{"formula": "1T-Sc2CCl2", "sg": "P-3m1", "xc": "HSE06", "calculated E_g (direct) [eV]": 2.01}
{"formula": "kyawthuite (BiSbO4)", "xc": "HSE06", "calculated E_g (direct) [eV]": 4.39, "calculated E_g (with SOC) [eV]": 4.07, "density [g/cm³]": 8.26, "E_hull (compound itself excluded from the hull) [meV/atom]": -68}
{"formula": "PbSiTeO6", "sg": "P312, no. 149", "xc": "HSE06", "calculated E_g (direct) [eV]": 4.23, "calculated E_g (with SOC) [eV]": 3.87, "density [g/cm³]": 6.47, "E_hull (compound itself excluded from the hull) [meV/atom]": 21}
{"formula": "copper rhodium oxide (CuRhO2)", "sg": "P63/mmc, no. 194", "xc": "r²SCAN", "calculated E_g (direct) [eV]": 1.44}